Computed values

Task: estimate the DFT (r2SCAN) result for Ti6Fe7Al16 (#225).
Answer: calculated energy gap 0.00 eV